formula & space group & functional & mean atomic volume [A^3/atom] \\
\hline
As$_2$BaCu$_6$ & #123 & r²SCAN & 17 \\
F$_3$ORu & #136 & r²SCAN & 13 \\
Li$_5$Mo$_6$O$_{12}$ & #2 & r²SCAN+U & 11 \\
Na$_2$O$_2$Tc & #12 & r²SCAN & 14 \\